Computed values

## YAuSi (11-20) [P63mc, No. 186], film thickness 8.5 Å
MVS results
remark: doubtful
mean density of states in a window of roughly ±0.2 eV centred on E_F: 0.268 states/eV per atom

## Sr2PbSnO [P4/mmm, No. 123]
DFT-r2SCAN results
mass density: 6.492 g/cm³
average nearest-neighbor distance: 2.756 Å
lattice constant a: 5.083 Å
unit-cell parameter c: 5.120 Å
mean separation ⟨d⟩ between strontium and its 2 closest neighbors: 2.541 Å
mean separation ⟨d⟩ between lead and its 2 closest neighbors: 2.560 Å

## Cr2Pt6B [Fm-3m]
optB86b-vdW+SOC results
remark: doubtful
mean density of states in a window of roughly ±0.2 eV centred on E_F: 0.718 states/eV per atom

## ScIr2In [Fm-3m, No. 225], tin incorporated on the indium sublattice (SnIn), 1 out of 8
DFT-HSE06 results
energy of substitution: 0.21 eV

## Co4NiAl5 (110) [P4/mmm, No. 123], film thickness 8.0 Å
HISS results
calculated bandgap: 0.00 eV

## Ru3Cu2Al5 [P2/m, No. 10]
DFT-r2SCAN results
formation energy: -0.64 eV atom⁻¹

## BaY2O4 [Fd-3m, No. 227], cesium incorporated on the barium sublattice (CsBa), 1 out of 8
PET-OMat-S (machine-learned potential) results
energy of substitution: 3.84 eV

## NaLaC2O6 [Pmc21, No. 26]
DFT-HSE06 results
calculated widest band gap in the vicinity of the Fermi level: 6.594 eV
calculated energy gap between occupied and unoccupied states: 6.594 eV

## Ta4Mo3Ir [Pmmm, No. 47], neutral molybdenum vacancy (VMo) (8-fold site), 32-atom simulation cell
DFT-r2SCAN results
mean density of states in a window of roughly ±0.4 eV centred on E_F: 0.575 states/eV per atom

## BaLa4 [I4/mmm, No. 139]
DFT-r2SCAN results
lattice constant a: 3.817 Å
unit-cell parameter c: 28.09 Å

## HfSnS2Se2 [C2/m, No. 12]
HISS results
calculated widest band gap in the vicinity of the Fermi level: 1.710 eV
calculated energy gap between occupied and unoccupied states: 1.710 eV

## Ca2CuN2 [I4/mmm], neutral N-on-Cu antisite, 25-atom cell
DFT-HSE06 results
remark: doubtful: the average over energy may be far from the value at the Fermi level itself, and can even change the other way
mean density of states in a window of roughly ±0.4 eV centred on E_F: 0.295 states/eV per atom

## MgScS2 (10-10) [R-3m, No. 166], film thickness 10.4 Å
DFT-r2SCAN results
mean density of states in a window of roughly ±0.2 eV centred on E_F: 0.264 states/eV per atom

## Ta5WSn2 [P-4m2, No. 115]
MACE-MPA-0 (machine-learned potential) results
bulk modulus K: 210 GPa

## Sr3Al2Sn2 (100) [Immm, No. 71], film thickness 8.9 Å
DFT-r2SCAN results
vacuum work function: 3.35 eV

## RuAl5 [I4/mcm, No. 140], platinum incorporated on the ruthenium sublattice (PtRu), 1 out of 8
DFT (LDA) results
remark: doubtful: it includes the strain energy of another functional's geometry
energy of substitution: -1.06 eV

## Sr [Im-3m], (111) surface, 8.1 Å film
DFT-r2SCAN results
vacuum work function: 2.49 eV
measured: Sr (phase not stated): work function = 2.59 eV (polycrystal, not well substantiated, thermionic)

## Sn4Si3Ge [P3m1, No. 156]
DFT-HSE06 results
remark: doubtful: it includes the strain energy of another functional's geometry
formation energy: 0.10 eV atom⁻¹

## Rh2ZnB [Cmcm, No. 63]
DFT-PBEsol results
mean density of states in a window of roughly ±0.2 eV centred on E_F: 0.350 states/eV per atom
G_H: 89.04 GPa
E_VRH: 236.6 GPa
ν (Hill average): 0.329
polycrystalline longitudinal elastic wave velocity v_l: 5.896 km s⁻¹
v_t (polycrystal): 2.979 km s⁻¹

## TiSn2S6 [P-31m, No. 162]
DFT (LDA) results
remark: doubtful: it relaxed to a cell whose proportions differ from the given one's by over 8%
calculated bandgap: 0.00 eV

## CrB-type TiB (100), film thickness 8.1 Å
DFT-r2SCAN results
average nearest-neighbor distance: 2.028 Å
slab thickness between the outermost nuclei: 6.470 Å
minimum nearest-neighbour distance: 1.730 Å

## YGaAl6N8 [P-42m], neutral Cu interstitial, 32-atom cell
B1WC results
remark: doubtful
total magnetic moment per cell: 0.000 μB
max. atomic spin moment m_s: 0.000 μB

## Ag2Cu [P4/mmm, No. 123], neutral interstitial helium (He_i), 24-site supercell, μ_Ag at the Ag-rich limit
DFT-r2SCAN results
defect formation enthalpy ΔH_f: 2.90 eV

## TiSiGe (001) [P2/c, No. 13], film thickness 6.3 Å
DFT-r2SCAN results
surface formation energy: 1.56 J/m^2

## AgSbSe3 [C2/m], (100) surface, 20.4 Å film
HSE12s results
remark: doubtful: it includes the strain energy of another functional's geometry
surface formation energy: 0.30 J/m^2

## ZrNb2CrC4 [R3m, No. 160]
DFT-PBEsol results
v_t (polycrystal): 5.025 km s⁻¹
elastic Debye temperature θ_D: 751.2 K

## Li2PtAl [F-43m, No. 216]
DFT-HSE06 results
remark: doubtful
mean density of states in a window of roughly ±0.4 eV centred on E_F: 0.312 states/eV per atom

## Sr2CaPd4In3 [P-4m2]
DFT-HSE06 results
mean density of states in a window of roughly ±0.4 eV centred on E_F: 0.453 states/eV per atom

## W4STe7 [Pm, No. 6], arsenic incorporated on the tellurium sublattice (AsTe) (site 6 of 7), 1 out of 14
DFT-HSE06 results
calculated energy gap between occupied and unoccupied states: 0.000 eV

## Sc3Se2 [Pnma, No. 62], indium incorporated on the scandium sublattice (InSc) (site 2 of 3), 1 out of 24
DFT-r2SCAN results
energy of substitution: 1.62 eV

## ScAgSe2 [P-421m, No. 113], sulfur incorporated on the selenium sublattice (SSe), 1 out of 16
DFT-HSE06 results
calculated widest band gap in the vicinity of the Fermi level: 1.390 eV
calculated energy gap between occupied and unoccupied states: 1.390 eV

## Zr3Rh2AuAl3 [P-62m, No. 189]
DFT-PBEsol results
formation energy: -0.79 eV atom⁻¹